Within DD-PBE0, CsSnF2Br [Cm, no. 8] is found to have a theoretical bandgap energy of 5.09 eV.